Calculated properties

FeNi (100) (P4/mmm) on a GeTe (112̄0) (R3m) substrate by r²SCAN+rVV10 (remark: this method failed a lab check: work of separation) -> interface separation energy 2.81 J/m^2
CdGeAs₂ (110) (I4̄2d) deposited on AgGaSe₂ (110) (I4̄2d), fit 3 by HSE06 hybrid DFT (remark: this method missed its lab check) -> valence band offset (CdGeAs₂ relative to AgGaSe₂) 0.72 eV, conduction band offset (CdGeAs₂ relative to AgGaSe₂) -0.23 eV
Pd (111) in contact with Sr-terminated orthorhombic perovskite-structured SrHfO₃ (010) by r²SCAN+rVV10 -> interface distance d_int 2.35 Å
TiRe (110) (Pm3̄m) on a BiFeO₃ (112̄0) (R3c) substrate by r²SCAN+rVV10 -> d_min (film–substrate) 2.01 Å, interfacial dipole 1.46 eV
2D heterostructure ZrNI/In2Se3-oct by HSE06 with r²SCAN's spin-orbit shift (remark: unreliable, as it has next to no gap) -> computed bandgap of In₂Se₃-oct 1.504 eV, computed bandgap of ZrNI 1.168 eV
MgCu₂ (111) (Fd3̄m) on a Ba₃V₂O₈ (0001) (R3̄m) substrate by r²SCAN+rVV10 with HSE06 band edges (remark: this method failed a lab check: a barrier's change between two metals on one substrate) -> Schottky barrier to the conduction band 0.50 eV, Schottky barrier to the valence band 4.84 eV
ZnO (space group No. 186) by r2SCAN meta-GGA (remark: a coarse k-mesh leaves it low) -> electronic dielectric constant 4.3; vs measured: ZnO (wurtzite, P63mc): electronic permittivity = 4
MoTe₂ (0001) (P6₃/mmc) deposited on Sr₃P₂O₈ (0001) (R3̄m) by r²SCAN+rVV10 with HSE06 band edges -> valence band offset (MoTe₂ relative to Sr₃P₂O₈) 0.71 eV, conduction band offset (MoTe₂ relative to Sr₃P₂O₈) -5.61 eV
In-doped NiGe(101)/Ge(111) interface (In on Ge site), 1.79×10¹⁴ per cm² by HSE06 hybrid DFT (remark: an idealized interface; the same calculation in r2SCAN failed its lab check) -> energy change on moving the impurity from bulk germanium to the interface -1.30 eV, segregation energy from bulk NiGe -0.65 eV, impurity energy in bulk NiGe relative to bulk germanium -0.65 eV
Fm-3m ZrC(100) on P-4m2 AlInP2(100) [zincblende (110)] by r²SCAN+rVV10 -> d_min (film–substrate) 1.85 Å, interfacial dipole 0.05 eV
Sb (0001) (R3̄m) on a LaN (100) (Fm3̄m) substrate by r²SCAN+rVV10 (remark: this method failed a lab check: work of separation) -> interface separation energy 0.62 J/m^2
CsHgF₃ (100) (Pm3̄m) deposited on MgF₂ (100) (P4₂/mnm) by r²SCAN+rVV10 with HSE06 band edges -> valence band offset (CsHgF₃ relative to MgF₂) 1.45 eV, conduction band offset (CsHgF₃ relative to MgF₂) -5.85 eV
Re (101̄0) (P6₃/mmc) on a BaTe₃ (100) (P4̄2₁m) substrate by r²SCAN+rVV10 with HSE06 band edges (remark: this method failed a lab check: a barrier's change between two metals on one substrate) -> Schottky barrier to the conduction band 1.00 eV, Schottky barrier to the valence band 0.38 eV
Os3Pt on amorphous ZrO2 by r²SCAN with HSE06 band edges (remark: a learned potential made the glass; doubtful) -> Schottky barrier to the valence band 3.313 eV
InAlAs₂ (110) covered by NbGe₂ by r2SCAN meta-GGA -> γ_int 1.05 J/m^2
Ag (001) in contact with TaN (112̄0) (ε-TaN type) by r²SCAN+rVV10 -> work of interfacial separation per unit area 1.32 J/m^2, work of adhesion (capped at twice the metal surface energy) 1.32 J/m^2, Young's contact angle 89 degrees, interface distance d_int 2.20 Å
Bi in place of Si at the interface of NiSi(212) on Si(001), 1.69×10¹⁴ per cm² by HSE06 hybrid DFT (remark: a lone dopant may differ; an idealized interface; the same calculation in r2SCAN failed its lab check) -> electron Schottky barrier height 0.53 eV, φB,p 0.62 eV
Hg₀.₁₈₇₅Zn₀.₃₁₂₅Cd₀.₅S/Hg₀.₃₁₂₅Zn₀.₆₈₇₅S₀.₆₈₇₅Se₀.₃₁₂₅ heterojunction on GaAs(001) by HSE06 + spin-orbit coupling -> conduction band offset (Hg₀.₃₁₂₅Zn₀.₆₈₇₅S₀.₆₈₇₅Se₀.₃₁₂₅ relative to Hg₀.₁₈₇₅Zn₀.₃₁₂₅Cd₀.₅S) 0.135 eV, valence band offset (Hg₀.₁₈₇₅Zn₀.₃₁₂₅Cd₀.₅S relative to Hg₀.₃₁₂₅Zn₀.₆₈₇₅S₀.₆₈₇₅Se₀.₃₁₂₅) -0.335 eV, computed bandgap of Hg₀.₁₈₇₅Zn₀.₃₁₂₅Cd₀.₅S 1.978 eV, computed bandgap of Hg₀.₃₁₂₅Zn₀.₆₈₇₅S₀.₆₈₇₅Se₀.₃₁₂₅ 1.778 eV
HfSe₃ (001) (P2₁/m) deposited on PoO₂ (110) (Fm3̄m) by r²SCAN+rVV10 with HSE06 band edges -> valence band offset (HfSe₃ relative to PoO₂) -0.01 eV
Cu (001) in contact with rock salt-structured ScN (001) by r²SCAN+rVV10 with HSE06 band edges -> Schottky barrier to the conduction band -0.17 eV
MgWO₄ (110) (P2/c) on a C (110) (Fd3̄m) substrate by r²SCAN+rVV10 -> d_min (film–substrate) 1.48 Å
Ta₂C (0001) (P3̄m1) on a La₂SiO₅ (010) (P2₁/c) substrate by r²SCAN+rVV10 with HSE06 band edges (remark: this method failed a lab check: a barrier's change between two metals on one substrate) -> Schottky barrier to the conduction band 2.03 eV, Schottky barrier to the valence band 4.22 eV
Fm-3m Al(110) on F-43m AlP(110) by r²SCAN+rVV10 with HSE06 band edges (remark: this method failed a lab check: a barrier's change between two metals on one substrate) -> Schottky barrier to the conduction band 0.72 eV, Schottky barrier to the valence band 1.55 eV
AlN/In₀.₀₆₂₅Al₀.₈₁₂₅Ga₀.₁₂₅N heterojunction on AlN(101̄0) by HSE06 + spin-orbit coupling (remark: this method failed a lab check: barrier for holes) -> valence band offset (AlN relative to In₀.₀₆₂₅Al₀.₈₁₂₅Ga₀.₁₂₅N) -0.275 eV